When MgZrB2O6 (space group R-3) is calculated with r2SCAN meta-GGA, the C11 is 319 GPa, the C12 is 102 GPa, the C13 is 84.9 GPa, the C33 is 199 GPa, the C44 is 71.1 GPa and the C14 is 24.0 GPa.